Task: estimate the DFT-PBE result for sodium bismuth titanate [C2/m].
Answer: ΔEf -2.41 eV per atom

Q: What does DFT-PBEsol give for Mn6RuPtN2 [P4/mmm] (remark: doubtful)?
A: The ΔEf is -0.30 eV per atom.